DFT results

At the r²SCAN level, CrFe4Ir (space group F-43m) shows a DOS at EF of 0.48 per eV per atom.